K₃BAs₂ (C2/c, No. 15), temperature: 100 by Boltzmann equation in r2SCAN -> isotropic average of the lattice thermal conductivity tensor at 100 K (Boltzmann transport, r2SCAN meta-GGA) 2.05 W m-1 K-1, r2SCAN BTE phonon thermal conductivity κ_ph in the direction of poorest heat conduction at 100 K 1.59 W m-1 K-1, max-to-min anisotropy ratio of the phonon thermal conductivity at 100 K from r²SCAN BTE calculations 1.61, average phonon linewidth-to-frequency ratio at 100 K from the Boltzmann transport equation with r2SCAN 1.64 %, wave-like tunneling fraction of the lattice thermal conductivity at 100 K from the Boltzmann transport equation with r2SCAN 5.14 %
delafossite AgLuO₂ (R3̄m, No. 166), temperature: 100 by Boltzmann equation in r2SCAN -> isotropic average of the lattice thermal conductivity tensor at 100 K (Boltzmann transport, r2SCAN meta-GGA) 56.07 W m-1 K-1, r2SCAN BTE phonon thermal conductivity κ_ph in the direction of poorest heat conduction at 100 K 46.85 W m-1 K-1, max-to-min anisotropy ratio of the phonon thermal conductivity at 100 K from r²SCAN BTE calculations 1.59, average phonon linewidth-to-frequency ratio at 100 K from the Boltzmann transport equation with r2SCAN 0.36 %, wave-like tunneling fraction of the lattice thermal conductivity at 100 K from the Boltzmann transport equation with r2SCAN 0.07 %
Rb₂SiS₃ (C2/m, No. 12), temperature: 100 by Boltzmann equation in r2SCAN -> isotropic average of the lattice thermal conductivity tensor at 100 K (Boltzmann transport, r2SCAN meta-GGA) 1.75 W m-1 K-1, r2SCAN BTE phonon thermal conductivity κ_ph in the direction of poorest heat conduction at 100 K 1.37 W m-1 K-1, max-to-min anisotropy ratio of the phonon thermal conductivity at 100 K from r²SCAN BTE calculations 1.64, average phonon linewidth-to-frequency ratio at 100 K from the Boltzmann transport equation with r2SCAN 1.86 %, wave-like tunneling fraction of the lattice thermal conductivity at 100 K from the Boltzmann transport equation with r2SCAN 3.89 %
barium manganate(V) (R3̄m, No. 166), temperature: 100, grain: 150 by Boltzmann equation in r2SCAN (remark: without scattering by spins) -> isotropic average of the lattice thermal conductivity tensor at 100 K (Boltzmann transport, r2SCAN meta-GGA) 2.71 W m-1 K-1, r2SCAN BTE phonon thermal conductivity κ_ph in the direction of poorest heat conduction at 100 K 2.47 W m-1 K-1, max-to-min anisotropy ratio of the phonon thermal conductivity at 100 K from r²SCAN BTE calculations 1.30, isotropically averaged lattice contribution to the thermal conductivity at 100 K for a crystallite size of 150 nm (Boltzmann equation, r2SCAN functional) 2.01 W m-1 K-1
SnBeAg₂Se₄ (I4̄2m, No. 121), temperature: 100, grain: 2 by Boltzmann equation in r2SCAN+rVV10 -> isotropic average of the lattice thermal conductivity tensor at 100 K (Boltzmann transport, r2SCAN meta-GGA) 3.12 W m-1 K-1, r2SCAN BTE phonon thermal conductivity κ_ph in the direction of poorest heat conduction at 100 K 2.31 W m-1 K-1, max-to-min anisotropy ratio of the phonon thermal conductivity at 100 K from r²SCAN BTE calculations 1.52, average phonon linewidth-to-frequency ratio at 100 K from the Boltzmann transport equation with r2SCAN 1.70 %, wave-like tunneling fraction of the lattice thermal conductivity at 100 K from the Boltzmann transport equation with r2SCAN 2.00 %, isotropically averaged lattice contribution to the thermal conductivity at 100 K for a crystallite size of 2 nm (Boltzmann equation, r2SCAN functional) 0.350 W m-1 K-1
Na2Zn2O3 (P43212), temperature: 100 by Boltzmann equation in r2SCAN -> isotropic average of the lattice thermal conductivity tensor at 100 K (Boltzmann transport, r2SCAN meta-GGA) 14.12 W m-1 K-1, r2SCAN BTE phonon thermal conductivity κ_ph in the direction of poorest heat conduction at 100 K 13.51 W m-1 K-1, max-to-min anisotropy ratio of the phonon thermal conductivity at 100 K from r²SCAN BTE calculations 1.07, average phonon linewidth-to-frequency ratio at 100 K from the Boltzmann transport equation with r2SCAN 0.60 %